Simulation summary

Calculations on the (310) surface of CaHfTeO6 [Pna2_1] with r2SCAN yield a surface formation energy of 1.36 J/m2.
With r²SCAN+rVV10, we obtain for the (0001) surface of Sb7Te [R-3m] a surface formation energy of 0.34 J/m2.
Calculations on the (120) surface of magnesium zinc oxide Mg2Zn3O5 [Pna2_1] with r2SCAN yield a surface formation energy of 1.25 J/m2.
With r²SCAN+rVV10, we obtain for the (100) surface of magnesium cobalt nitride Mg2CoN2 [Cmme] a surface formation energy of 1.21 J/m2.